DFT results

Formula & Theory & Work of separation (WoS) [J/m²] & Shortest distance across the interface [Å] & Potential step due to the interface dipole [eV] \\
\hline
LiBr(100) (Fm-3m) on Bi2O2Se(101) (I4/mmm) & r2SCAN+rVV10 & 0.346 & 1.85 & 0.663 \\